{"formula": "Ca7N", "sg": "C2/m", "xc": "r2SCAN+rVV10", "magnetic moment [μB per atom]": 0.05}